{"formula": "Be3PtIr3Os", "sg": "P4mm", "xc": "DFT (r2SCAN)", "reflectance at 58.4 nm by TDDFT [%]": 31.6, "reflectance at 30.4 nm by TDDFT [%]": 2.02, "depth of absorption at 58.4 nm by TDDFT [nm]": 4.6, "depth of absorption at 30.4 nm by TDDFT [nm]": 16.2}
{"formula": "dilithium sulfide", "sg": "Fm-3m", "xc": "DFT (LDA)", "reflectance at 58.4 nm by TDDFT [%]": 6.2, "reflectance at 30.4 nm by TDDFT [%]": 0.09, "depth of absorption at 58.4 nm by TDDFT [nm]": 22.8, "depth of absorption at 30.4 nm by TDDFT [nm]": 654.5, "depth of absorption at 30.4 nm over that at 58.4 nm": 28.7}
{"formula": "TiNiSi-type OsNbSi", "xc": "DFT (r2SCAN)", "reflectance at 58.4 nm by TDDFT [%]": 31.4, "reflectance at 30.4 nm by TDDFT [%]": 2.48, "depth of absorption at 58.4 nm by TDDFT [nm]": 8.3, "depth of absorption at 30.4 nm by TDDFT [nm]": 9.6}
{"formula": "diaspore (aluminium oxide hydroxide)", "sg": "Pnma", "xc": "DFT (r2SCAN)", "reflectance at 58.4 nm by TDDFT [%]": 25.3, "reflectance at 30.4 nm by TDDFT [%]": 1.26, "depth of absorption at 58.4 nm by TDDFT [nm]": 4.9, "depth of absorption at 30.4 nm by TDDFT [nm]": 18.3}
{"formula": "LiCl", "sg": "P63mc", "xc": "DFT (LDA)", "reflectance at 58.4 nm by TDDFT [%]": 5.4, "reflectance at 30.4 nm by TDDFT [%]": 0.16, "depth of absorption at 58.4 nm by TDDFT [nm]": 15.2, "depth of absorption at 30.4 nm by TDDFT [nm]": 592.3}
{"formula": "TcRe3", "sg": "Pm-3m", "xc": "DFT (LDA)", "reflectance at 58.4 nm by TDDFT [%]": 51.4, "reflectance at 30.4 nm by TDDFT [%]": 0.22, "depth of absorption at 58.4 nm by TDDFT [nm]": 3.8, "depth of absorption at 30.4 nm by TDDFT [nm]": 26.0}
{"formula": "Os4Ru2B7H", "sg": "P63/mmc", "xc": "DFT (r2SCAN)", "reflectance at 58.4 nm by TDDFT [%]": 40.8, "reflectance at 30.4 nm by TDDFT [%]": 1.73, "depth of absorption at 58.4 nm by TDDFT [nm]": 4.7, "depth of absorption at 30.4 nm by TDDFT [nm]": 20.3}
{"formula": "BeScB4", "sg": "Cmmm", "xc": "DFT (LDA)", "reflectance at 58.4 nm by TDDFT [%]": 25.6, "reflectance at 30.4 nm by TDDFT [%]": 2.43, "depth of absorption at 58.4 nm by TDDFT [nm]": 11.0, "depth of absorption at 30.4 nm by TDDFT [nm]": 11.7}
{"formula": "LiMg2AlO4", "sg": "Cmmm", "xc": "DFT (r2SCAN)", "reflectance at 58.4 nm by TDDFT [%]": 27.7, "reflectance at 30.4 nm by TDDFT [%]": 0.67, "depth of absorption at 58.4 nm by TDDFT [nm]": 5.5, "depth of absorption at 30.4 nm by TDDFT [nm]": 26.0}
{"formula": "Be3PtIr5", "sg": "I4mm", "xc": "DFT (r2SCAN)", "reflectance at 58.4 nm by TDDFT [%]": 29.5, "reflectance at 30.4 nm by TDDFT [%]": 2.16, "depth of absorption at 58.4 nm by TDDFT [nm]": 4.5, "depth of absorption at 30.4 nm by TDDFT [nm]": 14.3}
{"formula": "Al2RuRe8Si3", "sg": "P4/mmm", "xc": "DFT (r2SCAN)", "reflectance at 58.4 nm by TDDFT [%]": 38.6, "reflectance at 30.4 nm by TDDFT [%]": 0.43, "depth of absorption at 58.4 nm by TDDFT [nm]": 5.7, "depth of absorption at 30.4 nm by TDDFT [nm]": 37.8}
{"formula": "Mo3B2", "sg": "Cmmm", "xc": "DFT (LDA)", "reflectance at 58.4 nm by TDDFT [%]": 38.6, "reflectance at 30.4 nm by TDDFT [%]": 3.43, "depth of absorption at 58.4 nm by TDDFT [nm]": 5.9, "depth of absorption at 30.4 nm by TDDFT [nm]": 6.8}